According to DFT (r2SCAN), monoclinic In₅AlAs₆ (#8) has an energy of formation of -0.42 eV/atom.